Computed values

crystal, space group, case, functional, remark, harmonic mean of the directional hole effective masses [m_e]
ordered CdSe₀.₅S₀.₅, "Pmn2₁, no. 31", "+1.5% biaxial strain in (001), no Poisson relaxation", GGA-PBE, doubtful, 0.219
As2 O7 W1, "P2₁/c, no. 14", (010) in-plane biaxial strain of +1.6%, GGA-PBE, doubtful, 2.280
Si2GeN4, P21/m, "+2% uniaxial strain along [100], other dimensions held", GGA-PBE, -, 1.148
Al1 B3 N3 P1, "Cm, no. 8", -, PBE+D3(BJ), doubtful, 0.453
Ge1 Mg1 O2, "Cmc2₁, no. 36", -0.75% uniaxial deformation along [010], DFT-LDA, -, 0.941
B3 In1 N4, "Imm2, no. 44", -, GFN1-xTB (tight binding), doubtful, 1.468
Ga1 In2 N4 Y1, "Pm, no. 6", "+2% strain along the [001] axis, no transverse cell relaxation", GGA-PBEsol, doubtful, 1.892
Cs2PbCdBr6, P4/mmm, -, GGA-PBE, -, 0.214
Ba1 La1 Li1 O6 Te1, "F-43m, no. 216", under an applied pressure of 8 GPa, mBJ, doubtful, 1.504
Ti3GeO8, P2, on the lattice of Sn3GeO8, GGA-PBEsol, -, 1.943
Ga5 In1 N6, "P2/m, no. 10", -, r²SCAN, doubtful, 0.635
Ba1 C1 Cl1 N1 O1, "P2₁/m, no. 11", -, GGA-PBE, doubtful, 1.787